Calculated properties

Calculations on the ruthenium (0001) surface with a quarter of its top-layer atoms replaced by palladium with r2SCAN+rVV10 (remark: the added element's arrangement is assumed) yield a d-band center of surface-layer Pd relative to the Fermi level of -2.82 eV and a d-band center of surface-layer Ru relative to the Fermi level of -1.56 eV.

Calculations on Pd(100) single-crystal surface with PBEsol yield a d-band center of surface-layer Pd relative to the Fermi level of -1.73 eV.